{"formula": "CuAuO2", "sg": "P63/mmc", "case": "(10-10) surface, 10.3 Å film", "xc": "PBEsol+DMFT", "max. long-lived d moment (PM state) [μB]": 0.323, "largest unscreened (instantaneous) d-shell local moment [μB]": 0.868, "quasiparticle mass enhancement": 1.523}
{"formula": "Co3Cu", "sg": "P-6m2", "case": "Al substituting for Co (site 2 of 4), 4.17% Al", "xc": "PBEsol+DMFT", "max. long-lived d moment (PM state) [μB]": 0.921, "largest unscreened (instantaneous) d-shell local moment [μB]": 1.605}